First-principles data

crystal	symmetry	functional	result
AlTi3N	Cmcm, orthorhombic	r²SCAN	average volume per atom 13.8 Å³/atom
Gd2CuO4	Cmce	r²SCAN	E_form -2.88 eV per atom
MnZnF4	I41md, tetragonal	r2SCAN+U+rVV10	calculated density 4.45 g/cc; decomposition energy (negative if stable) 7 meV atom⁻¹
BiLa2LiO6	P21/c, monoclinic	r²SCAN	calculated density 7.14 g/cc; decomposition energy (negative if stable) 25 meV atom⁻¹; cohesive energy per atom 5.45 eV per atom
CuLi2S2	P-4m2, tetragonal	r²SCAN	net spin moment 0.00 μB/atom
TcMnO3	R-3, rhombohedral	r2SCAN+U+rVV10	largest site-resolved magnetic moment 4.04 μ_B; net magnetization 0.42 T; min(E_non-FM) − EFM -185 meV per magnetic atom
calcite-type aluminum orthoborate	R-3c, rhombohedral	TASK	calculated Eg,dir^TASK − Eg,fund^TASK 0.07 eV
Zr3Hf2Sb4	P63/mcm, hexagonal	r²SCAN	average volume per atom 22.0 Å³/atom
V2RbAs2	I4/mmm, tetragonal	r2SCAN+rVV10	E_form -0.56 eV per atom
ReFeCa2O6	P21/c, monoclinic	r²SCAN	calculated density 6.06 g/cc; cohesive energy per atom 5.72 eV per atom
SrRh2Zn2	I4/mmm	r²SCAN	average volume per atom 18.9 Å³/atom
FeSr2O3F	P4/nmm, tetragonal	r2SCAN+U	net spin moment 0.00 μB/atom